Simulation summary

When monoclinic Pd<sub>3</sub>Pt<sub>2</sub>NiSiGe<sub>2</sub> in Pm is calculated with LDA (remark: doubtful: it includes the strain energy of another functional's geometry), the mixing energy relative to Pd<sub>3</sub>Pt<sub>2</sub>NiGe<sub>3</sub> and Pd<sub>3</sub>Pt<sub>2</sub>NiSi<sub>3</sub> in the Pm structure is 2.181 meV per atom.